First-principles data

Q: What does PET-OMAD-S (machine-learned potential) give for a neutral Ti vacancy in Hf3ZrTi2N6 [P-1] (24-atom cell, from the pure elements)?
A: The defect formation enthalpy ΔH_f is 3.06 eV.

Task: estimate the DFT (r2SCAN) result for a Te_i (q = 0) center in Pb2SeTe [R-3m] (28-atom supercell, referenced to the pure elements) (remark: doubtful: it includes the strain energy of another functional's geometry).
Answer: defect formation enthalpy ΔH_f 2.81 eV